compound	space group	case	theory	remark	result
trigonal HfNi3Zn2	P-3m1	Cu_Zn (next to 3 Hf, 8 Ni and 3 Zn), sublattice concentration 1/12	DFT (r2SCAN)	-	ΔE_sub 0.42 eV
Hf2Co2In	-	thin film exposing the (100) face, ~7 Å thick, indexed on the ordered crystal's axes, outermost Co replaced by Ni	HSEsol	-	work function Φ 3.94 eV
Ta6RhNi	Pm-3	-	PET-OMat-S (machine-learned potential)	-	GH 76.43 GPa; Young's modulus E in the Hill approximation 203.2 GPa; elastic stiffness coefficient c11 367.1 GPa; elastic stiffness coefficient c12 114.0 GPa; elastic stiffness coefficient c44 53.86 GPa; maximum phonon frequency at Γ (simulation cell) 250.8 cm-1
trigonal InGa3Te3Se	P3m1	Bi_Se, sublattice concentration 1/4	r2SCAN+D3(BJ)	doubtful: the moment doesn't fit the electron count, so bands are partly filled on this k-mesh	total magnetization of the cell 0.562 μ_B; largest single-site spin moment (m_max) 0.051 μ_B